Cu (Fm-3m), F-F pair (F on Cu's site), 108-site supercell, 5.12 Å apart, on lattice sites 4.37 Å apart, sharing no host neighbours | r²SCAN (remark: this method missed its lab check on indium's pairs in Cu and Ag) | binding energy (positive if they attract) 0.026 eV
lone chromium atom on a free-standing one-layer 1H-TaS2 membrane with one vacant S column (two S atoms missing) | rev-vdW-DF2 (remark: the same calculation in r2SCAN+rVV10 missed its lab check) | binding energy (at its deepest site, against the free atom, positive if bound) 3.31 eV | energy relative to the free atom (at the transition state for passing through) -1.38 eV | energy relative to bulk Cr (at its deepest site) 1.03 eV | energy relative to bulk Cr (at the transition state for passing through) 2.96 eV | energy relative to an adatom on the pristine sheet (at its deepest site) 0.33 eV | energy relative to an adatom on the pristine sheet (at the transition state for passing through) 2.26 eV
one Mn atom on free-standing pristine graphene | HSE06+rVV10 on r2SCAN+rVV10 geometries (remark: the same calculation in r2SCAN+rVV10 missed its lab check; may not be converged) | binding energy (at its deepest site, against the free atom, positive if bound) 0.03 eV | energy relative to the free atom (at the transition state for passing through) 9.23 eV
Al (Fm-3m), H-H pair (interstitial H), 108-site supercell, 4.00 Å apart, sharing no host neighbours, each H beside 4 Al | r²SCAN (remark: not checked against measurements) | binding energy (positive if they attract) 0.006 eV
Cd adatom on free-standing 1L 1H-WS2 with one V_W point defect | rev-vdW-DF2 on r2SCAN+rVV10 geometries (remark: the same calculation in r2SCAN+rVV10 missed its lab check) | binding energy (at its deepest site, against the free atom, positive if bound) 1.61 eV | energy relative to an adatom on the pristine sheet (at its deepest site) -1.45 eV
Zn (single atom) / free-standing pristine hexagonal SiO2 bilayer | r2SCAN+rVV10 (remark: this method missed its lab check) | binding energy (at its deepest site, against the free atom, positive if bound) 0.12 eV | energy relative to the free atom (at the transition state for passing through) 0.84 eV | energy relative to bulk Zn (at its deepest site) 1.57 eV | energy relative to bulk Zn (at the transition state for passing through) 2.52 eV
single K atom on free-standing graphene with a six-atom vacancy (one ring removed) whose 6 edge atoms are each terminated by one H | RPBE on r2SCAN+rVV10 geometries (remark: the same calculation in r2SCAN+rVV10 missed its lab check) | binding energy (at its deepest site, against the free atom, positive if bound) 0.85 eV | energy relative to the free atom (at the transition state for passing through) 0.89 eV | energy relative to an adatom on the pristine sheet (at its deepest site) 0.03 eV | energy relative to an adatom on the pristine sheet (at the transition state for passing through) 1.77 eV
single Sr atom on defective monolayer h-BN (free-standing, 4-atom vacancy: one B and its three first neighbours) | RPBE on r2SCAN+rVV10 geometries (remark: the same calculation in r2SCAN+rVV10 missed its lab check) | binding energy (at its deepest site, against the free atom, positive if bound) 0.38 eV | energy relative to the free atom (at the transition state for passing through) 1.40 eV | energy relative to an adatom on the pristine sheet (at its deepest site) -0.51 eV | energy relative to an adatom on the pristine sheet (at the transition state for passing through) 1.27 eV